Simulation summary

1. reactant complex of the gas-phase protolysis TaH2Cp2(OH) + H2O → TaHCp2(OH)2 + H2, total electron spin 0: ωB97X-D3(BJ) d(Ta–H) for the bond broken by the reaction 1.77 Å, Ta-H Mayer bond order (bond broken by the reaction) 0.94, d(H–O) for the bond broken by the reaction 0.99 Å, H-O Mayer bond order (bond broken by the reaction) 0.96, Ta–O separation for the bond created by the reaction 3.72 Å, MBO(Ta–O) for the bond formed during the reaction 0.05